DFT results

Compound & Space group & Case & Method & Remark & Result \\
\hline
amorphous Ga-Zn oxide (Ga:Zn = 1:5) & - & O atom (bonded to 2 Ga and 1 Zn at 1.83 to 2.07 Å), defect-free, quenched sample 7 & r²SCAN & such values missed their lab check; a learned potential made the glass & nuclear quadrupole coupling constant C_Q of ¹⁷O 5.48 MHz; η$_{Q}$ 0.74 \\
the reactant complex of the gas-phase abstraction Al(CH3CH(CH3)O)(CH3)2 + F → Al(CH3CH(CH3)O)(CH2)(CH3) + HF & - & doublet & PBE0-D3(BJ)//ωB97X-D3(BJ) & not checked against measurements & enthalpy at 298 K with respect to the infinitely separated reactants -340.7 kJ mol⁻¹ \\
amorphous ternary oxide containing indium and gallium in a mole ratio of 2 to 1 & - & In atom (bonded to 5 O; 3.74 Å from the defect) at an O vacancy holding one H (charge +1; as H on metal; the missing O was bonded to 2 In and 2 Ga; nearest metals Ga at 1.8 Å, In at 2.2 Å, Ga at 2.3 Å, In at 2.4 Å and Ga at 3.4 Å) & LAK on r²SCAN geometries & such values missed their lab check, which had only other elements; a learned potential made the glass; the structure isn't a minimum in HSE06 & C_Q(¹¹⁵In) 139 MHz \\
monoclinic HfO$_{2}$($\bar{1}$11) hydroxylated to 2.3 bridged and 2.3 terminal OH groups/nm² & - & S atom (bonded to O and Cl, and to O of the surface; accepting an H bond from O) of intact adsorbed SOCl2, θ = 0.76 nm⁻² & r²SCAN ΔSCF on r²SCAN+rVV10 geometries & not checked against measurements; partly dissociated, with a bond stretched by over 18%; at best metastable, as a reacted form is lower & initial-state S 2p3/2 binding-energy shift referenced to S with one O and 2 Cl neighbors in gas-phase SOCl$_{2}$ -0.78 eV \\
Si on C's site near the interface of SiO2 on 4H-SiC(11-20) & - & 0.5 Å into the 4H-SiC from interface 1, at a site bonded to 4 Si & HISS & one site in one model; the same calculation in HSE06 missed its lab check & E(+2/0) − E$_{V}$ in terms of the 4H-SiC valence band edge 1.07 eV \\
TiSi2 & Fddd & free-standing 1.24 nm thick (111) film, with a the shortest axis and c the longest, 20 atomic layers, both faces Si-terminated and cut 0.28 Å above the next Si layer, with 4.4 H atoms/nm² adsorbed in an ordered layer on the top face, 300 K, current along [1-10], by projection on atomic spheres & r²SCAN & - & G$_{ads}$/G$_{total}$ (ballistic, adsorbed H) 0.2 %; relative contribution of atomic layer 1 from the top (silicon) to the ballistic conductance 1.7 %; relative contribution of atomic layer 2 from the top (silicon) to the ballistic conductance 1.4 %; relative contribution of atomic layer 3 from the top (silicon) to the ballistic conductance 1.9 %; relative contribution of atomic layer 4 from the top (titanium) to the ballistic conductance 11.3 %; relative contribution of atomic layer 5 from the top (titanium) to the ballistic conductance 11.6 % \\
the first transition state in the aqueous cleavage of the Si-N bond of Si(NH2)2(OH)-N(SiH3)2 (a cluster model of silicon nitride) by OH⁻ with N(CH3)4⁺ & - & 3 further explicit waters, etchant at 1 mol/L, its parts already together, associative path; at this point: Si-O forms and H transfer & ωB97M-V/SMD//B3LYP-D4 & - & Si-N WBO (bond to leaving group) 0.67; IAO partial charge of the central Si 1.74 e; IAO charge q(N) of the leaving atom -1.32 e; WBI(Si–O, forming) 0.16 \\
ferroelectric Pca2_1 Hf$_{0.5}$Zr$_{0.5}$O$_{2}$(001) film sandwiched between Ti-terminated TiN(111) electrodes under short-circuit conditions & - & 8 cation planes thick, ordered alloy, rock-salt TiN strained to fit the film, single domain, polarization counted from cubic fluorite, with Si in place of all the outermost cations at its top interface, polarized toward the top interface & r²SCAN+rVV10 & not checked against measurements; an interface reacted; the reference film became distorted at an interface & change in the top electron barrier on going from the stoichiometric to the off-stoichiometric interface 0.01 eV \\